First-principles data

compound & space group & system & method & mean transverse strain [%] \\
\hline
N₂TaV & #174 & -0.75% uniaxial strain along [0001] & DFT (PBE) & 0.133 \\
niobyl arsenate (NbAsO₅) & #129 & -1% uniaxial strain along [110] & DFT (PBE) & 0.409 \\
AlGaP₂ & #156 & +0.5% uniaxial strain along [0001] & r2SCAN meta-GGA & -0.087 \\
PdPtTe₂ & #47 & -1.5% uniaxial strain along [001] & DFT (PBEsol) & 0.931 \\
CHfN₂Zr₂ & #156 & +2.4% uniaxial strain along [0001] & DFT (PBEsol) & -0.605 \\
Mo₂S₄Se₂W & #156 & +2.25% uniaxial strain along [1-100] & rev-vdW-DF2 & -0.523 \\
delta3-molybdenum mononitride & - & -2% uniaxial strain along [0001] & r2SCAN meta-GGA & 0.691 \\
V5B2Si & I4/mcm & +1% uniaxial strain along [001] & r2SCAN meta-GGA & -0.195 \\
CSi₃ & #156 & +0.5% uniaxial strain along [0001] & DFT (PBE) & -0.126 \\
AlGaIn₂O₆ & #146 & +2.4% uniaxial strain along [1-100] & DFT (PBE) & -0.715 \\
N₂NbV & #156 & +1% uniaxial strain along [1-100] & DFT (PBE) & -0.377 \\
rhombohedral barium metatitanate & - & -2% uniaxial strain along [0001] & DFT (PBE) & 0.194 \\
HfMoN₂ & #187 & -3% uniaxial strain along [1-100] & DFT (PBE) & 0.732 \\
C₂SiTi & #156 & +1.5% uniaxial strain along [1-100] & r2SCAN meta-GGA & -0.331 \\
Zr2OsCu & P4/mmm & -1.6% uniaxial strain along [110] & DFT (PBE) & 0.599 \\
Ti3P-type SiTa₃ & - & +0.8% uniaxial strain along [001] & r2SCAN meta-GGA & -0.240 \\